Calculated properties

## Br1 In5 S5 (Pmn21, orthorhombic)
r²SCAN results
bulk-to-shear modulus ratio: 1.94
longitudinal sound velocity: 3.55 km/s
transverse wave speed cT: 1.96 km/s
average acoustic velocity: 2.19 km/s
Debye temperature: 223 K
minimum lattice thermal conductivity: 0.49 W m⁻¹ K⁻¹

## Br1 S3 Tl1 (P-1, triclinic)
r²SCAN+rVV10 shifted to the HSE06 gap results
long-wavelength limit of the optical refractive index n∞: 2.31
electronic contribution to the dielectric constant: 5.33
real part of the complex refractive index at 589 nm: 2.47
long-wavelength birefringence: 0.349
birefringence value (Δn) at λ = 589 nm: 0.425
E_onset (direct absorption, α = 1/μm): 2.72 eV

## N1 Ni2 Sn2 Sr2 (C2/m, monoclinic)
r²SCAN results
2p orbital population per N atom (occupied states): 4.4
mean energy of the filled nitrogen 2p states measured from the Fermi level: -4.45 eV

## La3Mg4Ir4 (Immm)
r²SCAN results
400–700 nm absorption cross section per volume of a sphere in water in the small-particle limit: 14 μm²/μm³
700–1350 nm absorption cross section per volume of a sphere in water in the small-particle limit: 4.3 μm²/μm³

## Cs3GaBi2 (Ibam)
r²SCAN+rVV10 results
⟨V_Bader⟩(Cs): 43.9 Å^3
⟨V_Bader⟩(Ga): 22.3 Å^3
⟨V_Bader⟩(Bi): 57.5 Å^3

## Ca2 Na2 Np1 O6 (C2/m, monoclinic)
r²SCAN shifted to the HSE06 gap results
long-wavelength limit of the optical refractive index n∞: 1.80
electronic contribution to the dielectric constant: 3.25
real part of the complex refractive index at 589 nm: 1.83
long-wavelength birefringence: 0.122
birefringence value (Δn) at λ = 589 nm: 0.132
νd: 35

## Eu1 F5 Ra1 (C2/c, monoclinic)
HSE06 results
theoretical Eg (direct): 5.27 eV

## In3 Si2 Y2 (C2/m, monoclinic)
r²SCAN results
3p orbital population per Si atom (occupied states): 2.9
mean energy of the filled silicon 3p states measured from the Fermi level: -3.56 eV